Computed values

## (H3O)VF6 in P-1
r2SCAN+rVV10 results
electron density-of-states effective mass: 32 m0
effective density of states at the conduction band edge at 300 K: 4.5e+21 cm⁻³
energy separation to the next conduction band: 0.00 eV
hole effective mass m_p*: 11 m0
density-of-states mass m_d* for holes: 14 m0
hole effective density of states (Nv) at 300 K: 1.3e+21 cm⁻³

## pyrochlore yttrium iridate
r2SCAN results
average iridium spin moment with its induced spin polarisation included: 0.99 μ_B

## thallium calcium iridium oxide (Tl₂CaIrO₆) in P2₁/c, monoclinic
r2SCAN results
Bader partial charge averaged over Tl sites: 1.37 e
Bader partial charge averaged over Ca sites: 1.60 e
Bader partial charge averaged over Ir sites: 2.03 e
Bader partial charge averaged over O sites: -1.06 e

## Mg-Ir-Au compound Mg₆Ir₂Au in P3̄m1, trigonal
r2SCAN results
N(E_F): 0.40 per eV per atom

## Ti-Mn-Pd compound Ti₂MnPd₉ in P4/mmm, tetragonal
r2SCAN results
remark: metallic, and in good metals electrons carry most of the heat
K/μ: 2.44
longitudinal sound velocity: 5.20 km/s
transverse speed of sound: 2.68 km/s
average sound velocity: 3.00 km/s
characteristic Debye temperature Θ: 364 K
theoretical minimum κ_L: 0.97 W/mK

## cesium scandium zirconium telluride (Cs₃Sc₂ZrTe₆) in C2/m, monoclinic
r2SCAN results
average zirconium spin moment with its induced spin polarisation included: 0.49 μ_B

## SrPdPtIn5 in Imm2
r2SCAN results
B_0: 69 GPa

## magnesium rhodium aluminum germanide (Mg₂Rh₄AlGe) in P4/mmm, tetragonal
r2SCAN results
closest Mg–Rh contact distance: 2.61 Å
closest Rh–Ge contact distance: 2.61 Å
closest Rh–Al contact distance: 2.62 Å